{"compound": "Al3GaTe2Se2", "system": "two-dimensional crystal", "method": "PET-OMAD-S (machine-learned potential)", "formation energy per atom [eV/atom]": -0.43}
{"compound": "In3PSb2(100) surface", "space_group": "I-4m2", "system": "film thickness 6.8 Å", "method": "GGA-PBE", "IP [eV]": 4.60}
{"compound": "α-quartz SiO2(0001) surface", "system": "film thickness 7.3 Å", "method": "GGA-PBEsol", "IP [eV]": 8.51, "experiment": "SiO2 (amorphous): ionisation energy = 9.4 eV"}
{"compound": "2H-WTe2", "space_group": "P6_3/mmc", "system": "two-dimensional crystal, 4-layer", "method": "GGA-PBE", "E_vac − E_CBM [eV]": 3.71}
{"compound": "CoAu", "space_group": "P4/mmm", "system": "(110) surface, 9.8 Å film", "method": "GGA-PBEsol", "WF [eV]": 5.00}
{"compound": "MnP-type ZrTe(001) surface", "system": "film thickness 14.1 Å", "method": "GGA-PBE", "mean NN distance [angstrom]": 2.887, "extent of the slab's atomic coordinates along the surface normal [angstrom]": 13.43, "minimum atomic pair distance r_min [angstrom]": 2.836}
{"compound": "Ge4Si", "space_group": "C2/m", "system": "neutral vacancy on the Ge sublattice (V_Ge) (site 4 of 4), 30-atom simulation cell", "method": "TPSS", "remark": "doubtful", "total spin moment per cell [Bohr magnetons]": 0.261, "largest on-site spin moment [Bohr magnetons]": 0.042}
{"compound": "Cd4Se3S", "space_group": "P-43m", "system": "Al substitutional on Cd (Al_Cd), 1-in-16 replacement", "method": "r²SCAN", "unit-cell parameter a [angstrom]": 6.066, "average distance from the dopant site to its 4 nearest neighbors [angstrom]": 2.395, "relative change in volume per atom [%]": -0.372}
{"compound": "Ru3Ni", "space_group": "P-6m2", "system": "Mn substituting for Ni, under +1% of biaxial strain in the (0001) plane, 1 in 9", "method": "GGA-PBE", "electronic DOS in a window of about ±0.4 eV centered on the Fermi energy [states/eV per atom]": 1.065, "spin polarisation near the Fermi level [%]": -1.69, "total spin moment per cell [Bohr magnetons]": 3.407, "largest on-site spin moment [Bohr magnetons]": 2.829}
{"compound": "CdZnTe2", "space_group": "R3m", "system": "neutral Cd-on-Te antisite defect (Cd_Te) (next to 1 Cd and 3 Zn), 28 atoms per supercell, pure elements as reference", "method": "GGA-PBE", "formation enthalpy [eV]": 3.11}
{"compound": "Sn2Ge3", "space_group": "C2/m", "system": "(100) surface, 6.2 Å film, hydrogen-capped", "method": "GGA-PBE", "E_vac − E_CBM [eV]": 3.70}
{"compound": "RuNiAl4", "space_group": "R-3m", "system": "Cu substitutional on Ru (Cu_Ru), 1-in-4 replacement", "method": "GGA-PBE", "remark": "doubtful: it includes the strain energy of another functional's geometry", "substitution energy E_sub [eV]": 0.23}
{"compound": "NbSe2", "space_group": "P6_3/mmc", "system": "two-dimensional crystal, 4-layer", "method": "PBE+D3(BJ)", "cleavage energy [J m-2]": 0.68}
{"compound": "MgSiO3", "space_group": "R3c", "method": "GGA-PBEsol", "m_e* [mₑ]": 0.43}
{"compound": "Sn2GeSeTe2", "space_group": "P3m1", "system": "neutral Sn-on-Se antisite, 24-atom cell, from the pure elements", "method": "WC", "remark": "doubtful: it includes the strain energy of another functional's geometry", "formation enthalpy [eV]": 1.49}
{"compound": "Sn4As3(10-11) surface", "space_group": "R-3m", "system": "film thickness 7.0 Å", "method": "GGA-PBE", "remark": "doubtful: it includes the strain energy of another functional's geometry", "surface energy [J m-2]": 0.45}